Q: What does DFT-HSE06 give for Ti5TaN6 (P-3m1)?
A: The volume is 10 Å^3/atom.